DFT results

We ran DFT-r2SCAN on a free-standing (110) nanofilm (thickness 0.67 nm) of cubic Mo [Im-3m, No. 229] (3-atomic-layer-thick film) (remark: not checked against measurements) and found that its per-atom excess energy E_exc vs. bulk (0 K) is 0.914 eV atom⁻¹ and its excess energy per unit nominal surface area at 0 K is 3.12 J m⁻².
When F substituting for As in zinc-blende BAs (charge state +1, 1 unpaired electron, off-center F, free-carrier scattering neglected) is calculated with r2SCAN + T-matrix and Boltzmann transport (remark: this method missed its lab check on dopants that give free carriers; leaves out scattering by the defect's spin or reorientation; rough, as it's largely extrapolated to long waves), the lattice thermal conductivity at 300 K for a defect concentration of 1 × 10²¹ cm⁻³ is 30.3 W m⁻¹ K⁻¹.
We ran harmonic transition-state theory on r2SCAN+rVV10//rev-vdW-DF2 on the surface reaction hfac(ads) → CF3C(O)CC(CF3)O(ads) + H(ads) on Ru(0001) (hfac: hexafluoroacetylacetonate) (remark: the same calculation in rev-vdW-DF2 missed its lab check on barriers) and found that its log10 k_fwd (s⁻¹) at 200 °C is 5.0, its log10 k_fwd (s⁻¹) at 300 °C is 6.6, its log10 k_fwd (s⁻¹) at 400 °C is 7.7 and its log10 of the reverse rate constant in s⁻¹ at 300 °C, per site at unit coverages is 5.4.
We ran a mean-field microkinetic model on optB88-vdW//rev-vdW-DF2 (worse than guessing on published processes) on three-step thermal ALD of PtSi (Pt(PF3)4/Si2Cl6/H2) on the Si termination of PtSi(011) (axis convention b < a < c) (doses: 10 Pa for 2 s then 100 Pa for 10 s then 100 Pa for 10 s, with 5 s purges) (remark: this model missed its lab check; growth from the precursor alone may be false; saturation is unsure, as dense layers rebuild the surface; unlimited, CVD-like growth from an endless supply of gas, off the film's composition, with solid PtP2 favoured) and found that its net areal density of Pt atoms added per cycle at 300 °C is 6.2 atoms/nm² and its net areal density of Si atoms added per cycle at 300 °C is 0.00 atoms/nm².